Q: What does PBEsol give for TiNbMo6 (P4/mmm)?
A: The K0 is 247 GPa.

Q: What does WC give for copper lead oxide (Cu2PbO2) (C2/c) (remark: doubtful: it includes the strain energy of another functional's geometry)?
A: The E_form is -0.70 eV per atom.

Task: estimate the vdW-DF-cx result for C4 Mo3 Nb5 (Cm) (remark: doubtful: it includes the strain energy of another functional's geometry).
Answer: E_form -0.44 eV per atom

Task: estimate the PBEsol result for ZrPtNi4 intermetallic (F-43m) (at 7.5 GPa).
Answer: min. optical phonon freq. at Γ (imag. as negative) 130.6 cm^-1

Q: What does B1WC give for KLiRbIrH6 (F-43m)?
A: The computed energy gap is 4.84 eV.

Q: What does SevenNet-l3i5 (machine-learned potential) give for Cd5S3Se2 (I-4m2) (+2% uniaxial strain along [001]) (remark: without LO-TO splitting)?
A: The highest Γ-point phonon frequency is 260 cm^-1.

Task: estimate the r²SCAN result for cesium bromodichloride (R-3m) (remark: without LO-TO splitting).
Answer: highest Γ-point phonon frequency 271 cm^-1

Q: What does PET-MAD-S 1.6 (machine-learned potential) give for beryllium zinc selenide (BeZnSe2) (P3m1)?
A: The average lattice thermal conductivity at 300 K is 22.43 W m-1 K-1, the lattice thermal conductivity κ⊥ (normal to c) at 300 K is 24.39 W m-1 K-1, the κL along the c axis at 300 K is 18.50 W m-1 K-1 and the κl,avg (300 K, no isotope scattering) is 24.78 W m-1 K-1.

Task: estimate the LDA result for rubidium yttrium tin bromide (RbYSnBr6) (P312) (remark: doubtful).
Answer: harmonic mean of the directional hole effective masses 4.077 m0

Q: What does HSE06 give for titanium selenide (Ti3Se) (R-3c)?
A: The density of states within about 0.2 eV of the Fermi energy is 0.685 states/eV per atom.

Q: What does MACE-MPA-0 (machine-learned potential) give for BaSrPb2O6 (I-42m)?
A: The cell volume per atom is 15.8 Å³/atom.

Task: estimate the r²SCAN result for Cd4 S1 Se2 Te1 (C2/m).
Answer: density of states within about 0.2 eV of the Fermi energy 0.097 states/eV per atom

Task: estimate the PBEsol result for CaYZn2Ge2 (P-3m1).
Answer: E_form -0.62 eV per atom

Q: What does r²SCAN give for N2 Se1 Te1 Zr4 (P-6m2)?
A: The computed energy gap is 0.00 eV.

Task: estimate the HSE06 result for Cd2 Cs2 S1 Se2 (C2/m) (+2% biaxial strain in the (100) plane).
Answer: longest S bond length in the first coordination shell 2.492 Å and strain perpendicular to the (100) plane -1.502 %

Task: estimate the PBEsol result for magnesium zinc oxide (MgZnO2) (P-6m2) (at 3 GPa).
Answer: lattice constant a 3.453 Å, c 4.252 Å, mass per unit volume 4.604 g/cm3, average nearest-neighbour interatomic distance 1.993 Å, shortest O nearest-neighbour distance 1.993 Å and longest O bond length in the first coordination shell 2.126 Å

Task: estimate the vdW-DF2 result for InNi2Ga (P4/mmm).
Answer: density of states within about 0.2 eV of the Fermi energy 0.511 states/eV per atom, average Fermi velocity 5.805 10⁵ m/s, G_VRH 22.42 GPa, Hill-averaged Young's modulus 61.88 GPa, elastic modulus C11 111.9 GPa and elastic modulus C12 81.90 GPa

Task: estimate the PBEsol result for TiWAl intermetallic (I4mm).
Answer: elastic modulus C13 120.0 GPa, elastic modulus C33 232.9 GPa, elastic modulus C44 99.98 GPa, isotropically averaged Drude plasma energy 3.430 eV, intraband plasma frequency ωp (E ∥ ab) 3.890 eV and ħω_p,c 2.242 eV

Q: What does AM05 give for Ge2 Pb3 Sn1 (Imm2)?
A: The cell volume per atom is 34.1 Å³/atom.

Task: estimate the HISS result for HfTi2Fe6Sn3 (Immm).
Answer: cell volume per atom 13.5 Å³/atom

Q: What does r²SCAN give for Ag1 P1 S1 (Pnma) (at 1.5 GPa)?
A: The cell volume per atom is 20.3 Å³/atom.

Q: What does r²SCAN give for As1 P3 Se2 Te2 Zr4 (P1)?
A: The cell volume per atom is 20.9 Å³/atom.

Q: What does HSE06 give for TiCu4 (I4/m)?
A: The density of states within about 0.2 eV of the Fermi energy is 0.331 states/eV per atom.

Task: estimate the PET-OMat-S (machine-learned potential) result for Ti2IrCu5 (C222).
Answer: cell volume per atom 13.3 Å³/atom